First-principles data

Compound & Case & Theory & Remark & Harmonic wavenumber [cm-1] \\
\hline
a-SiO2 (4.1 OH/nm²) & loss peak (mostly the O-H stretch of OH bonded to Si; the lower in wavenumber of 2 such) in the infrared difference spectrum (after less before, reacting groups only, field normal to the surface, 20 cm-1 line width) of the step O-H* + Si(nPr)(OMe)3 → O-Si(OMe)3* + C3H8, 1.5 nm² per periodic cell & r2SCAN+rVV10 & such values missed their lab check in r2SCAN+rVV10; one small patch, and a learned potential made the glass; the product may have lower forms & 3833 \\